Crystal, Case, Method, Remark, Result
clean 2×1-reconstructed Si0.25Ge0.75(001) surface, "band of the symmetric B-H stretch of BH2 bonded to Si (one mode per cell) at the reacting site after the step BH3(g) → BH2* + H* (at the two atoms of one dimer (bare Si and bare Si)), simulation cell of 2.5 nm²", rev-vdW-DF2, the product may have lower forms, mean bond length ⟨r⟩ of the stretching bonds 1.202 angstrom
amorphous SiO2 with 4.1 OH/nm², "band of the N-C stretch of CH2 bonded to C and N (mixed with the N-C stretch of CH3 bonded to N; one mode per cell) at the reacting site after the step (O)2Hf(NEtMe)2* + H2O → (O)2Hf(NEtMe)(OH)* + HNEtMe (earlier: Hf(NEtMe)4 binds at O-H and loses NEtMe as HNEtMe, then the grafted group loses NEtMe as HNEtMe to another O-H), simulation cell of 1.5 nm²", GGA-PBEsol, "one small patch, and a learned potential made the glass; the product may have lower forms", mean bond length ⟨r⟩ of the stretching bonds 1.461 angstrom
β-Si3N4(0001) with 6.0 NH2/nm² and 6.0 NH/nm², "band of the Hf-N stretch of NH2 bonded to Hf (mixed with the motion of the slab's own bonds; one mode per cell) at the reacting site after the step N-H* + N-Hf(NH2)3* → (N)2Hf(NH2)2* + NH3 (earlier: HfCl4 binds at N-H and loses Cl as HCl, then NH3 replaces the grafted group's Cl with NH2, releasing HCl (three times)), simulation cell of 1.5 nm²", GGA-PBEsol, the product may have lower forms, mean bond length ⟨r⟩ of the stretching bonds 2.065 angstrom
hydroxylated hexagonal La2O3(0001) surface with 10.0 OH/nm², "band of the O-H stretch of weakly hydrogen-bonded OH bonded to three La (the higher in wavenumber of 2 such; 2 modes per cell) at the reacting site before the step O-H* + HfCl4 → O-HfCl3* + HCl, simulation cell of 1.2 nm²", rev-vdW-DF2, one of several forms of this termination, mean bond length ⟨r⟩ of the stretching bonds 0.973 angstrom
H/Si(100)-(2×1) at 1 ML coverage (one H on each dimerized Si), "band of the C-C stretch of CH bonded to two C and Ru (the lower in wavenumber of 2 such; one mode per cell) at the reacting site after the step Si-H* + RuCp2 → Si-Ru(C5H5)* + CpH, simulation cell of 1.2 nm²", r2SCAN+rVV10, the product may have lower forms, mean bond length ⟨r⟩ of the stretching bonds 1.430 angstrom; Cartesian interatomic force constant along the bond 27.6 eV/Å²
amorphous InGaZnO4 with 6.9 OH/nm², "band of the O-H stretch of OH bonded to Ga and In (one mode per cell) at the reacting site before the step O-H* + O-HfCl3* → (O)2HfCl2* + HCl (earlier: HfCl4 binds at O-H and loses Cl as HCl), simulation cell of 1.2 nm²", r2SCAN+rVV10, "one small patch, and a learned potential made the glass", mean bond length ⟨r⟩ of the stretching bonds 0.964 angstrom; Cartesian interatomic force constant along the bond 49.1 eV/Å²
bare (0001) surface of α-Al2O3, "band of the Hf-Cl stretch of Cl bonded to Hf (mixed with the motion of the slab's own bonds; 2 modes per cell) at the reacting site before the step HfCl3* → HfCl2* + Cl* (earlier: HfCl4 dissociates at its bond to Cl), simulation cell of 1.4 nm²", GGA-PBEsol, "other bonds also changed, which the equation doesn't show", mean bond length ⟨r⟩ of the stretching bonds 2.313 angstrom
"bare Ge(100), with buckled dimers (p(2×2))", "band of the symmetric Hf-N stretch of N bonded to two C and Hf (mixed with the rock of CH3 bonded to N; symmetric N-C stretch of CH3 bonded to N; one mode per cell) at the reacting site after the step Hf(NMe2)4 → Hf(NMe2)3* + NMe2*, 1.3 nm² cell", r2SCAN+rVV10, the product may have lower forms, mean bond length ⟨r⟩ of the stretching bonds 1.997 angstrom; Cartesian interatomic force constant along the bond 20.2 eV/Å²; contrib. of named motion to band 38 %
hydroxylated cubic bixbyite Y2O3(111) at a bridging OH coverage of 3.1 per nm², "band of the Y-O stretch of O bonded to Mo and Y (mixed with the Mo-Cl stretch of Cl bonded to Mo; one mode per cell) at the reacting site after the step O-H* + MoO2Cl2 → O-MoO2Cl* + HCl, simulation cell of 1.9 nm²", r2SCAN+rVV10, the product may have lower forms, mean bond length ⟨r⟩ of the stretching bonds 2.419 angstrom; Cartesian interatomic force constant along the bond 1.1 eV/Å²; contrib. of named motion to band 72 %
bare Mo(110), "band of the C-H stretch of CH2 bonded to two Mo and O (the higher in wavenumber of 2 such; one mode per cell) at the reacting site after the step OMe* → H2C=O* + H* (earlier: OMe is adsorbed alone), 1.1 nm² cell", GGA-PBEsol, the product may have lower forms, mean bond length ⟨r⟩ of the stretching bonds 1.109 angstrom
"Si0.5Ge0.5(100) with each dimer bearing OH at its Si end and H at its Ge end, on alternating sides from dimer to dimer along the row", "band of the antisymmetric C-H stretch of CH3 bonded to N (the higher in wavenumber of 2 such; 3 modes per cell) at the reacting site after the step O-H* + Hf(NMe2)4 → O-Hf(NMe2)3* + HNMe2, simulation cell of 1.2 nm²", rev-vdW-DF2, one random arrangement of the alloy; the product may have lower forms, mean bond length ⟨r⟩ of the stretching bonds 1.102 angstrom
pristine rutile SnO2(110) surface, "band of the Sn-Cl stretch of Cl bonded to Sn (one mode per cell) at the reacting site after the step MoO2Cl2 → MoO2Cl* + Cl*, simulation cell of 1.3 nm²", GGA-PBEsol, the product may have lower forms, mean bond length ⟨r⟩ of the stretching bonds 2.352 angstrom
bare W(110) surface, "band of the antisymmetric Mo-Cl stretch of Cl bonded to Mo and W (one mode per cell) at the reacting site after the step MoCl5 → MoCl4* + Cl*, simulation cell of 1.1 nm²", rev-vdW-DF2, the product may have lower forms, mean bond length ⟨r⟩ of the stretching bonds 2.439 angstrom
"NH2/H-terminated AlN(10-10) (one NH2 on each surface Al, one H on each surface N)", "band of the N-H stretch of hydrogen-bonded NH bonded to three Al (one mode per cell) at the reacting site after the step N-H* + N-Hf(NH2)3* → (N)2Hf(NH2)2* + NH3 (earlier: HfCl4 binds at N-H and loses Cl as HCl, then NH3 replaces the grafted group's Cl with NH2, releasing HCl (three times)), simulation cell of 0.9 nm²", r2SCAN+rVV10, the product may have lower forms, mean bond length ⟨r⟩ of the stretching bonds 1.035 angstrom; Cartesian interatomic force constant along the bond 33.7 eV/Å²; H···N hydrogen-bond length 2.11 angstrom
bare Ta(110) surface, "band of the C-H stretch of CH bonded to two C and two Ta (4 modes per cell) at the reacting site after the step RuCp2 → Ru(C5H5)* + C5H5*, simulation cell of 1.2 nm²", rev-vdW-DF2, the product may have lower forms, mean bond length ⟨r⟩ of the stretching bonds 1.100 angstrom
"(110) face of zinc-blende ZnS covered with one H2S per outermost zinc atom, with one in three molecules dissociated into SH and H", "band of the S-H stretch of weakly hydrogen-bonded SH2 bonded to Zn (the lower in wavenumber of 2 such; one mode per cell) at the reacting site before the step S-H* + MoO2Cl2 → S-MoO2Cl* + HCl, simulation cell of 1.2 nm²", GGA-PBEsol, -, mean bond length ⟨r⟩ of the stretching bonds 1.393 angstrom